{"compound": "reactant adduct in the vapor-phase ligand-exchange step Si(CH₃)₄ + AlCl₃ → SiCl(CH₃)₃ + Al(CH₃)Cl₂", "system": "calculated as a singlet", "method": "PW6B95-D3(BJ)//ωB97X-D3(BJ)", "remark": "not checked against measurements", "enthalpy change from the free reactants at 298 K [kJ mol⁻¹]": -37.3}
{"compound": "elementary step CH₂CHCCH₂* + * → CH₂CHCCH* + H* on Mo(110)", "method": "rev-vdW-DF2", "remark": "this method missed its lab check", "forward activation barrier from the adsorbed reactant [eV]": 0.28}